We ran DFT-PBE on K_{Cs} in CsOs2O6 [No. 141] (1 in 4) and found that its ΔE_sub is 0.23 eV.
We ran DFT-PBE on O substituting for N (next to 2 In, 2 Sc and 2 Y) in Y2ScInN4 [Pmmm] (1 in 16) and found that its cell parameter a is 3.396 Å, its lattice parameter b is 4.717 Å, its lattice parameter c is 6.847 Å, its average of the 6 shortest interatomic distances from the doping site is 2.485 Å and its relative change in volume per atom is 0.840 %.
When Pt2GeSi [Pmma] is calculated with DFT (LDA), the DOS within ~0.4 eV of EF is 0.206 states/eV per atom.
When Ag_{Sr} in fluorite-type strontium fluoride (1 in 8) is calculated with DFT-PBEsol, the computed largest eigenvalue gap in the neighborhood of the Fermi level is 4.559 eV and the computed energy gap between occupied and unoccupied states is 0.560 eV.
We ran PET-OMAD-S+D3(BJ) (machine-learned potential) on the Bi3SbSe2Te4(010) surface [No. 8] (8.6 Å film) and found that its surface energy per unit area is 0.76 J m-2.
When the tetragonal germanium dioxide(110) surface (6.3 Å film) is calculated with DFT-r2SCAN, the ionization energy is 8.45 eV.
When AuLiGa [F-43m] is calculated with WC, the DOS within ~0.4 eV of EF is 0.420 states/eV per atom.
When HgMg3Zn2S4Se2 [No. 8] is calculated with PET-OMAD-S (machine-learned potential), the transverse wave speed cT in a polycrystalline solid is 1.704 km s⁻¹ and the Debye temperature derived from elastic moduli is 202.4 K.
We ran DFT-PBEsol on ordered GaSb0.75As0.25 [No. 215] and found that its average volume per atom is 27.1 Å³ per atom.
We ran HSE06@PBE on the ordered Hf0.5Zr0.5O2(110) surface [No. 88] (7.2 Å film) and found that its computed energy gap is 5.51 eV.
When the ScCu2AlO4(010) surface [No. 12] (7.6 Å film) is calculated with DFT-PBEsol, the surface energy per unit area is 1.07 J m-2.
When ordered Hg0.8Zn0.2Se [No. 160] is calculated with Stillinger-Weber (force field) (remark: without LO-TO splitting), the top zone-centre optical mode is 309 cm^-1.
We ran DFT-PBEsol on SnPb2SiGe4 [No. 82] and found that its average volume per atom is 27.8 Å³ per atom.
When the Fe3Ni4(001) surface [No. 12] (5.8 Å film) is calculated with DFT-PBE, the DOS within ~0.2 eV of EF is 1.070 states/eV per atom, the spin polarisation of the electronic states near the Fermi level is -66.82 % and the maximum spin magnetic moment on a single atom is 2.707 μ_B.
When ZrTiNb2B8 [No. 65] is calculated with DFT-PBEsol, the computed energy gap is 0.00 eV.
We ran HSE06@PBE on an atomically thin sheet of Si3H (with F for the outermost H) and found that its computed energy gap is 1.31 eV.